Calculated properties

When Hg substituting for Ga (site 1 of 2) in SrGa4O7 (C2/c) (1 in 8) is calculated with GGA-PBEsol, the calculated max. energy gap near E_F is 1.907 eV and the calculated gap between the highest occupied and lowest unoccupied levels is 0.221 eV.
When a 2D sheet of NiFeSe4 (#12) (2-layer-thick film) is calculated with DFT-LDA, the density of states within about 0.2 eV of the Fermi energy is 0.702 states/eV per atom, the spin polarisation near the Fermi level is -48.54 % and the highest spin magnetic moment among all atomic sites is 1.406 μ_B.
We ran HSE on a germanium atom occupying a silicon lattice site in Zn2AuLaSi (#5) (1 out of 5) (remark: doubtful: it includes the strain energy of another functional's geometry) and found that its substitutional energy is -0.08 eV.
When the (100) face of AuTa5 (#65) (film 3.4 angstroms in thickness) is calculated with HSE (remark: doubtful), the density of states within about 0.2 eV of the Fermi energy is 0.725 states/eV per atom.
We ran HSE on MnFrSb (#129) and found that its calculated max. energy gap near E_F is 1.311 eV, its calculated gap between the highest occupied and lowest unoccupied levels is 1.311 eV and its highest spin magnetic moment among all atomic sites is 4.411 μ_B.
We ran HISS on Sc2O2ClBr (Pmm2) and found that its calculated smallest valence-to-conduction band gap at the same k-point is 5.712 eV.
When neutral antisite gallium on the platinum sublattice (4-fold site) in Ga4CuPt3Ca2 (#115) (pure-element reservoirs, 30-atom supercell) is calculated with r2SCAN+D3(BJ), the defect formation enthalpy ΔH_f is 0.99 eV.
When MgTl2SnS4 (I-42m) is calculated with HSE, the unit-cell parameter a is 7.950 angstrom and the unit cell dimension c is 6.580 angstrom.